DFT results

## ZrTi3O8 (P2)
DFT-PBEsol results
cell parameter a: 4.660 Å
unit-cell edge length b: 5.539 Å
c lattice constant: 4.959 Å
ρ<sub>calc</sub>: 4.708 g/cm3
mean NN distance: 1.888 Å
conventional unit cell angle β: 91.27 degrees

## Cu<sub>3</sub>Co (No. 123)
vdW-DF-C09 results
net spin moment: 0.33 μ_B/atom

## WMoO<sub>4</sub> (No. 65)
MACE-MPA-0 (machine-learned potential) results
remark: doubtful: it relaxed to a cell whose proportions differ from the given one's by over 8%
lowest ω<sub>opt</sub>(Γ) (< 0 if imaginary): 126.2 cm-1

## In<sub>4</sub>NPAs<sub>2</sub> (No. 160)
PET-MAD-S 1.6 (machine-learned potential) results
remark: without LO-TO splitting
maximum zone-center phonon frequency (no LO-TO splitting): 518 cm-1

## K (Im-3m)
DFT-PBEsol results
ρ<sub>calc</sub>: 0.942 g/cm3
experimental value: density = 0.86 g/cm³ (cubic, 293 K)

## Au<sub>2</sub>Cu<sub>2</sub>In<sub>3</sub>Sn (No. 25)
DFT-r2SCAN results
N(E) within ~0.2 eV of E<sub>F</sub>: 0.305 states/eV per atom

## In<sub>2</sub>AlN<sub>2</sub>As (No. 6), -0.8% equibiaxial strain in (010)
DFT-PBEsol results
N(E) within ~0.4 eV of E<sub>F</sub>: 0.102 states/eV per atom
strain energy per atom: 1.280 meV atom⁻¹
average in-plane normal stress (+ tensile, − compressive): -1.581 GPa

## GeBi<sub>2</sub>Te<sub>4</sub>, 2D sheet, uniaxially strained in-plane by -0.5%, normal to a shortest lattice vector
DFT-PBE results
remark: doubtful
valence band maximum below the vacuum level: 4.61 eV